Calculated properties

Task: estimate the DFT-HSE06 result for the Fe8Si (101) surface [No. 139] (d_slab = 9.3 Å).
Answer: calculated bandgap 0.00 eV

Task: estimate the SCAN+rVV10 result for a two-dimensional crystal of NbTe5 [No. 63] (1-layer-thick film).
Answer: calculated bandgap 0.00 eV